DFT results

crystal & space group & method & result \\
\hline
ordered SrTe0.5Se0.5 & P4/mmm & WC & computed E_gap 0.73 eV \\
SrSbAsO6 & P-31c & HSEsol & E_onset (α = 10 μm⁻¹) 5.837 eV; optical reflectivity at a wavelength of 589 nm 8.021 %; 589 nm refractive index 1.790; extinction coefficient at 589 nm 0.000; 193 nm refractive index 2.156; extinction coefficient at 193 nm 0.333 \\